Simulation summary

* tetragonal Al4FeRu3 (P4/mmm): DFT (PBEsol) electronic DOS in a window of about ±0.2 eV centered on the Fermi energy 0.828 states/eV per atom, spin polarization near the Fermi level -20.23 %, Hill shear modulus 111.2 GPa, Young's modulus E in the Hill approximation 281.7 GPa, stiffness matrix element C11 303.7 GPa, stiffness matrix element C12 132.6 GPa